DFT results

| Formula | Symmetry | System | Functional | Surface energy [J/m²] |
|---|---|---|---|---|
| Hf₂Bi | P4/nmm | (001)-oriented surface | r²SCAN+rVV10 | 0.39 |